Sc₂Mg₂Pt in I4/mmm; r2SCAN meta-GGA; −ΔE for reaction with Mg(s) 0.00 eV per Mg atom; relative mass increase Δm/m0 for the first Mg uptake step 102.0 %
Ti₃WO in Pm3̄m; r2SCAN meta-GGA (remark: the crystal is unstable); −ΔE for reaction with Mg(s) 3.45 eV per Mg atom
Y5C2Te3 in P63/mmc; r²SCAN+rVV10 (remark: the crystal is unstable); −ΔE for reaction with Mg(s) 0.07 eV per Mg atom
Y₂Zr₂Cu₂O in I4/mmm; r2SCAN meta-GGA (remark: the crystal is unstable); −ΔE for reaction with Mg(s) 0.49 eV per Mg atom